Simulation summary

crystal & system & functional & remark & reaction threshold energy from thermochemistry at 0 K [eV] \\
\hline
gas-phase DEA reaction C2F3Br + e⁻ → CF2CBr⁻ + F & parent molecule: bromotrifluoroethylene & ωB97M-V//ωB97X-D3(BJ) & not checked against measurements & 2.47 \\
gas-phase dissociative ionization e⁻ + RhCp(thf) → RhCp⁺ + THF + 2 e⁻ & thf: tetrahydrofuran & r²SCAN-D4//ωB97X-D3(BJ) & not checked against measurements & 7.38 \\
the gas-phase dissociative electron attachment e⁻ + SiFBrI → SiBrI + F⁻ & - & CCSD(T)//ωB97X-D3(BJ) & not checked against measurements & 1.32 \\
gas-phase DEA reaction Ta(SiCl3)Cl4 + e⁻ → Ta(SiCl3)Cl3⁻ + Cl & - & B2GP-PLYP-D3(BJ)//ωB97X-D3(BJ) & not checked against measurements & 1.29 \\
polar dissociation of an isolated CFClBr molecule to CFCl⁺ and Br⁻ by electron impact & - & ωB97M-V//ωB97X-D3(BJ) & not checked against measurements & 8.62 \\
reaction WH2F2(g) + e⁻ → WHF2⁺(g) + H(g) + 2e⁻ & - & B2GP-PLYP-D3(BJ)//ωB97X-D3(BJ) & not checked against measurements; a ground state's spin is unsure & 11.07 \\
the gas-phase dissociative ionization e⁻ + VOCl3 → VCl3 + O⁺ + 2 e⁻ & - & CCSD(T)//ωB97X-D3(BJ) & not checked against measurements; a large triples correction & 19.53 \\
gas-phase DEA reaction SiHF2I + e⁻ → SiF2I + H⁻ & - & CCSD(T)//ωB97X-D3(BJ) & not checked against measurements & 3.27 \\
gas-phase dissociative ionization e⁻ + Ta(NtBu)H → Ta(NtBu) + H⁺ + 2 e⁻ & - & PBE0-D3(BJ)//ωB97X-D3(BJ) & not checked against measurements; a ground state's spin is unsure; lacks the spin-orbit correction & 16.38 \\
gas-phase ion-pair formation e⁻ + RhCp(C2Me2)(CO) → RhCp(CO)⁻ + MeC≡CMe⁺ + e⁻ & C2Me2: 2-butyne & r²SCAN-D4//ωB97X-D3(BJ) & not checked against measurements & 9.40 \\
fragmentation of gaseous Mo(C2H4) into Mo⁻ and C2H4 upon electron attachment & - & PBE0-D3(BJ)//ωB97X-D3(BJ) & not checked against measurements & 0.53 \\
gas-phase ion-pair process e⁻ + IrO(OH) → IrO⁺ + OH⁻ + e⁻ & - & PBE0-D3(BJ)//ωB97X-D3(BJ) & not checked against measurements & 12.02 \\
the gas-phase dissociative ionization e⁻ + TaO(NH2) → Ta(NH2)⁺ + O + 2 e⁻ & - & r²SCAN-D4//ωB97X-D3(BJ) & not checked against measurements; a ground state's spin is unsure & 14.93 \\
gas-phase dissociative ionization e⁻ + WO2(OMe) → WO2⁺ + OCH3 + 2 e⁻ & - & B2GP-PLYP-D3(BJ)//ωB97X-D3(BJ) & not checked against measurements & 13.56 \\
gas-phase dissociative electron attachment e⁻ + LaCl2(OMe) → LaCl(OMe) + Cl⁻ & - & r²SCAN-D4//ωB97X-D3(BJ) & not checked against measurements & 1.70 \\
production of NH2⁻ plus TaF4 by dissociative attachment of a free electron to vapor-phase TaF4(NH2) & - & PBE0-D3(BJ)//ωB97X-D3(BJ) & not checked against measurements & 3.59 \\
gas-phase dissociative ionization e⁻ + Zr(OMe)3 → Zr(OMe)2 + OCH3⁺ (rearranged) + 2 e⁻ & - & r²SCAN-D4//ωB97X-D3(BJ) & not checked against measurements; a ground state's spin is unsure & 12.47 \\
gas-phase DEA reaction IrO(OH) + e⁻ → Ir(OH) + O⁻ & - & PBE0-D3(BJ)//ωB97X-D3(BJ) & not checked against measurements; includes a large, rough spin-orbit shift & 4.30 \\
gas-phase dissociative electron attachment e⁻ + SnMe2Br → SnMeBr + CH3⁻ & - & ωB97M-V//ωB97X-D3(BJ) & not checked against measurements & 1.33 \\
gas-phase DEA reaction GaCl(NH2)2 + e⁻ → Ga(NH2)2⁻ + Cl & - & B2GP-PLYP-D3(BJ)//ωB97X-D3(BJ) & not checked against measurements & 3.14 \\
the gas-phase dissociative ionization e⁻ + Mo(C2H4)(CO)3 → Mo(C2H4)(CO)2 + CO⁺ + 2 e⁻ & - & ωB97M-V//ωB97X-D3(BJ) & not checked against measurements & 15.96 \\
the gas-phase dissociative ionization e⁻ + GeH3(NCO) → GeH3⁺ + NCO + 2 e⁻ & - & PBE0-D3(BJ)//ωB97X-D3(BJ) & not checked against measurements & 12.12 \\
dissociative electron attachment to gas-phase Ir(SiH3)(CO)3 producing Ir(CO)3⁻ and SiH3 & - & B2GP-PLYP-D3(BJ)//ωB97X-D3(BJ) & not checked against measurements & 0.46 \\
gas-phase dissociative ionization e⁻ + B(iPr)Cl2 → BCl2 + iPr⁺ + 2 e⁻ & - & r²SCAN-D4//ωB97X-D3(BJ) & not checked against measurements & 11.22 \\